Simulation summary

fluorine-terminated m-HfO$_2$($\bar{1}$11) with a F surface density of 18.3 nm⁻², reaction Hf(CH3COO)4* → Hf vacancy + Hf(CH3COO)4(g) at a top Hf atom (originally bonded to 6 F; already out on the surface, 6.3 Å from its lattice site), surface: rebuilt, cell area: 1.31 nm² | RPBE//r2SCAN+rVV10 (remark: not checked against measurements; crowded by its periodic images; includes a rearrangement of the surface; the surface has many rebuilt forms, and lower ones may exist; the surface is metastable, as it has a lower form) | desorption energy of the etch product: -0.32 eV
α-AlF3(01-12) at its sixfold site, reaction Al(Me2amd)* + 2 F* → Al vacancy + AlF2(Me2amd)(g) (Me2amd = N,N'-dimethylacetamidinate) at a top Al atom (originally bonded to 6 F), 1.92 nm² cell | r2SCAN+rVV10 (remark: not checked against measurements) | desorption energy of the etch product: 6.30 eV
CuI(110), reaction Cu(PMe3)2* + I* → Cu vacancy + CuI(PMe3)2(g) at a top Cu atom (originally bonded to 3 I), 1.52 nm² cell | HSE06-D3(BJ)//r2SCAN+rVV10 (remark: not checked against measurements; includes a rearrangement of the surface; the vacancy's form may be peculiar to r2SCAN+rVV10) | desorption energy of the etch product: 3.58 eV
HfF4(100), reaction Hf(N2H4)2* + 4 F* → Hf vacancy + HfF4(N2H4)2(g) at a top Hf atom (originally bonded to 6 F), 1.52 nm² cell | HSE06-D3(BJ)//r2SCAN+rVV10 (remark: not checked against measurements) | desorption energy of the etch product: 4.15 eV